DFT results

* reaction MoF(OH)(g) → Mo(OH)(g) + F(g): CCSD(T)//ωB97X-D3(BJ) (remark: not checked against measurements) bond dissociation energy at 0 K 5.42 eV
* sphalerite-structure GaN:(Sr,Zr) with 16.7 at.% Sr and 16.7 at.% Zr relative to all cations, cell and ions relaxed to zero stress, single Ga32Sr8Zr8N48 SQS cell: r2SCAN meta-GGA (remark: not checked against measurements) cell parameter a 4.751 angstrom